Computed values

| compound | case | functional | result |
|---|---|---|---|
| intermediate in the aqueous cleavage of the In-O bond of In(OH)2(H2O)-OGa(OH)2(H2O) (a cluster model of an oxide of In, Ga, Zn or Sn, such as IGZO or ITO) by HCl | 3 further explicit waters, etchant at 1 mol/L, its parts already together, a path on which the metal first binds the new group; at this point: with the bond whole and a new group other than water on the metal | ωB97M-V/SMD//B3LYP-D4 | Wiberg bond index (WBI) for the In-O bond to the departing group 0.31; IAO charge on the central In atom 1.46 e; IAO partial charge of the leaving oxygen atom -0.86 e; Wiberg bond index (WBI) for the new In-Cl bond 0.66 |
| the first intermediate in the aqueous cleavage of the In-O bond of In(OH)2(H2O)-OIn(OH)2(H2O) (a cluster model of In2O3) by HO2⁻ (keeping its O-O bond) | 3 further explicit waters, etchant at 1 mol/L, a path on which the metal first binds the new group; at this point: with the bond whole and a new group other than water on the metal | ωB97M-V/SMD//B3LYP-D4 | Wiberg bond index (WBI) for the In-O bond to the departing group 0.38; IAO charge on the central In atom 1.56 e; IAO partial charge of the leaving oxygen atom -0.91 e |
| TS3 for In–O bond cleavage in In(OH)2(H2O)-OIn(OH)2(H2O) (In2O3 cluster model) by aqueous HF2⁻ | 3 further explicit waters, etchant at 1 mol/L, a path on which the metal first binds the new group; at this point: In-O breaks | ωB97M-V/SMD//B3LYP-D4 | Wiberg bond index (WBI) for the In-O bond to the departing group 0.07; IAO charge on the central In atom 1.60 e; IAO partial charge of the leaving oxygen atom -0.94 e |